Calculated properties

Q: What does PBEsol give for Sr2TiTaO6 (space group P4/mmm)?
A: The DOS within ~0.2 eV of E_F is 0.201 states/eV per atom.

Task: estimate the PBE result for white tin (tin) (under biaxial strain of -2% in the (001) plane).
Answer: DOS within ~0.2 eV of E_F 0.444 states/eV per atom and mean carrier speed at the Fermi energy 12.99 10⁵ m/s

Q: What does PBEsol give for HfAl (space group P4/mmm) (on the lattice of TiAl)?
A: The DOS within ~0.2 eV of E_F is 0.683 states/eV per atom, the mean carrier speed at the Fermi energy is 5.665 10⁵ m/s, the G_H is 87.49 GPa, the isotropic Young's modulus in the Voigt–Reuss–Hill (VRH) scheme is 228.8 GPa, the elastic stiffness constant C11 is 314.2 GPa and the elastic stiffness constant C12 is 135.6 GPa.

Q: What does SCAN give for body-centered cubic vanadium (pressurized to 7.5 GPa)?
A: The DOS within ~0.2 eV of E_F is 1.623 states/eV per atom and the mean carrier speed at the Fermi energy is 4.270 10⁵ m/s.

Task: estimate the PBEsol result for TaGeSi (space group I4mm) (under biaxial strain of +0.75% in the (001) plane).
Answer: DOS within ~0.2 eV of E_F 0.290 states/eV per atom and mean carrier speed at the Fermi energy 7.519 10⁵ m/s

Q: What does PBE give for Hg3Bi2 (space group P-3m1) (on the lattice of Au3Bi2)?
A: The DOS within ~0.2 eV of E_F is 0.405 states/eV per atom.

Task: estimate the SCAN result for NbSn2Te6 (space group C2/m) (remark: doubtful: the average over energy may be far from the value at the Fermi level itself, and can even change the other way).
Answer: DOS within ~0.2 eV of E_F 0.414 states/eV per atom

Task: estimate the PBEsol result for WRh3 (space group P63/mmc).
Answer: DOS within ~0.2 eV of E_F 0.766 states/eV per atom

Q: What does PBEsol give for TiMoC (space group P31m)?
A: The DOS within ~0.2 eV of E_F is 0.605 states/eV per atom.

Q: What does PBEsol give for Ir2GeSi (space group P4/mmm)?
A: The DOS within ~0.2 eV of E_F is 0.486 states/eV per atom, the mean carrier speed at the Fermi energy is 5.924 10⁵ m/s, the ħω_p (directional average) is 6.377 eV, the intraband plasma energy for polarisation parallel to the basal plane is 5.951 eV, the free-carrier plasma energy in the c direction is 7.153 eV and the ρ_0λ averaged over transport directions is 8.905 10⁻¹⁶ Ω m².

Task: estimate the TPSS result for Ni4CuAl5 (space group P4/m) (remark: doubtful: the average over energy may be far from the value at the Fermi level itself, and can even change the other way).
Answer: DOS within ~0.2 eV of E_F 0.346 states/eV per atom

Task: estimate the LDA result for RuCoNi3Al5 (space group Amm2) (+3% uniaxial strain along [010]).
Answer: DOS within ~0.2 eV of E_F 0.568 states/eV per atom and largest local magnetic moment (spin contribution) 0.021 μB